crystal, space group, method, largest instantaneous local moment along one axis by DMFT [μB], paramagnet's largest lasting local moment along one axis by DMFT [μB], paramagnet's gap by DMFT [eV]
Ba2MnO4, I4/mmm, "PBEsol+DMFT at 600 K, paramagnetic", 3.18, 2.97, 1.1